{"formula": "Si-I", "case": "Sc_Si, charge state +1", "xc": "r²SCAN", "remark": "such values missed their lab check; one k-point can split like atoms by about 0.3 eV; the frozen core may make Si's shifts 10 to 20% too large", "ΔEB(Si 2p) relative to the perfect crystal (initial state, mean of 3 atoms 4.4 Å from the defect centre) [eV]": 0.29, "ΔEB(Si 2p) w.r.t. perfect bulk (initial-state approx., 1 atom, 5.5 Å from defect center) [eV]": 0.41}
{"formula": "beta-Si3N4", "case": "Al_Si, charge state -1", "xc": "r²SCAN", "remark": "such values missed their lab check; the frozen core may make Si's shifts 10 to 20% too large", "ΔEB(Si 2p) relative to the perfect crystal (initial state, mean of 2 atoms 2.9 Å from the defect centre) [eV]": -0.74, "ΔEB(Si 2p) relative to the perfect crystal (initial state, mean of 4 atoms 3.0 Å from the defect centre) [eV]": -0.71, "ΔEB(Si 2p) relative to the perfect crystal (initial state, mean of 2 atoms 3.1 Å from the defect centre) [eV]": -0.71}
{"formula": "4H-SiC", "sg": "#186", "case": "Ru_Si, 4H polytype, 0 charge state, Si site with 4 C neighbors at 1.89–1.90 Å", "xc": "r²SCAN", "remark": "such values missed their lab check; the frozen core may make Si's shifts 10 to 20% too large", "ΔEB(Si 2p) relative to the perfect crystal (initial state, mean of 11 atoms 3.1 Å from the defect centre) [eV]": -0.06}